First-principles data

r2SCAN predicts that orthorhombic Cu2HgSnSe2S2 (Fmm2) ((001) in-plane biaxial strain of +1.6%) has a cell parameter a of 8.218 Å, a unit cell dimension b of 8.228 Å, a lattice constant c of 10.99 Å, a mass density of 5.977 g/cc, an average nearest-neighbor distance of 2.404 Å and a minimum first-shell distance around Cu of 2.314 Å. rigid-ion Morse (force field) predicts that CaGe2O5 (P-1) (+3% biaxial strain in the (010) plane) (remark: doubtful) has a total energy per atom referenced to zero strain of 18.35 meV atom⁻¹ and an avg. in-plane stress (+ = tension) of 7.922 GPa.